Computed values

| Compound | System | Theory | Remark | Result |
|---|---|---|---|---|
| SiCl2 adsorbed on Rh(211) precovered with 23.4 Si per nm² | 1.07 nm² cell | rev-vdW-DF2 | this method missed its lab check on clean surfaces; the surface itself rearranges; the layer rearranges into a lower form than its reference; an adsorbed state may be short-lived; the layer has a lower arrangement that the search missed | adsorption energy (negative if bound) -0.61 eV; change in adsorption energy from the clean surface (positive if weaker) 3.25 eV |
| H2O on α-cristobalite SiO2 (101) with 4.9 F per square nanometre | coverage 0.61 per nm², intact | RPA@PBEsol//r²SCAN+rVV10 | not checked against measurements | adsorption energy (negative if bound) -0.23 eV |
| atomic Br adsorbed on hydroxylated anatase TiO2(001), with 4.7 terminal OH per nm² | coverage 0.78 per nm² | HSE06-D3//r²SCAN+rVV10 | not checked against measurements; the real surface's reconstruction is left out | adsorption energy (negative if bound) -0.51 eV; adsorption energy (against half a free Br2 molecule) 0.64 eV |
| HNEtMe adsorbed on Ir(111), with a quarter layer of O in fcc hollows (2×2) | coverage 0.98 per nm², intact | r²SCAN+rVV10 | not checked against measurements | adsorption energy (negative if bound) -1.83 eV |
| ZnMe2 adsorbed on Si(100)-(2×1), with one Cl on each dimer atom | coverage 0.85 per nm², intact | HSE06-D3//r²SCAN+rVV10 | not checked against measurements; at best metastable, as a reacted form is lower in r2SCAN+rVV10 | adsorption energy (negative if bound) -0.32 eV |
| RuF4 on Al-precovered (9.3 nm⁻²), Al-terminated RuAl(100) | 1.07 nm² cell | optB88-vdW//rev-vdW-DF2 | the same calculation in rev-vdW-DF2 missed its lab check on clean surfaces; an adsorbed state may be short-lived | adsorption energy (negative if bound) -7.03 eV; change in adsorption energy from the clean surface (positive if weaker) 1.59 eV |
| Al(CH3)2F adsorbed on Mo(110) | - | RPBE//rev-vdW-DF2 | the same calculation in rev-vdW-DF2 missed its lab check; a pose with a barely broken bond is lower; some starts fell apart, so it may be short-lived | adsorption energy (negative if bound) -0.82 eV; formation energy (against Al(s), CH4(g), HF(g) and H2(g)) -0.78 eV |
| AlMe3 adsorbed on GaN(10-10), with one OH on each top Ga and one H on each top N | coverage 1.01 per nm², intact | r²SCAN+rVV10 | not checked against measurements; counts from the monomer, though the vapour can be largely dimers | adsorption energy (negative if bound) -1.55 eV |
| NO adsorbed on the nitrogen-terminated (10-11) face of epsilon-phase TaN | - | optB88-vdW//rev-vdW-DF2 | the same calculation in rev-vdW-DF2 missed its lab check | adsorption energy (negative if bound) -4.46 eV; formation energy (against NH3(g), H2O(g) and H2(g)) -0.36 eV |
| ZnEt2 adsorbed on β-Si3N4(0001) with 6.0 OH and 6.0 NH per nm² | coverage 0.67 per nm², intact | r²SCAN+rVV10 | not checked against measurements; the surface is metastable, as it has a lower form | adsorption energy (negative if bound) -0.63 eV |
| acetic acid adsorbed on hydroxylated α-Al2O3(0001), with 15.3 bridging OH per nm² | coverage 0.73 per nm², intact | RPA@PBEsol//r²SCAN+rVV10 | not checked against measurements | adsorption energy (negative if bound) -0.80 eV |
| SiH3OCH3* on Si-terminated TaSi2(10-12) | - | rev-vdW-DF2 | this method missed its lab check | adsorption energy (negative if bound) -1.19 eV; formation energy (against CH4(g), H2O(g), SiH4(g) and H2(g)) -0.71 eV |
| H2O* on Al-terminated Al3Ta(110) | - | optB88-vdW//rev-vdW-DF2 | the same calculation in rev-vdW-DF2 missed its lab check | adsorption energy (negative if bound) -0.55 eV |
| SiH4 adsorbed at the fluorinated (-111) face of monoclinic ZrO2, 18.0 F per square nanometre | coverage 0.75 per nm², intact | RPA+rSE@PBEsol//r²SCAN+rVV10 | not checked against measurements; the surface is metastable, as it has a lower form | adsorption energy (negative if bound) -0.31 eV |
| CH4 adsorbed on Co/Si-terminated CoSi2(110) | - | RPBE//rev-vdW-DF2 | the same calculation in rev-vdW-DF2 missed its lab check | adsorption energy (negative if bound) 0.07 eV |
| GaMe3 adsorbed on hydroxylated monoclinic HfO2(001), with 7.6 bridging OH per nm² | coverage 0.95 per nm², intact | rev-vdW-DF2//r²SCAN+rVV10 | not checked against measurements | adsorption energy (negative if bound) -0.87 eV |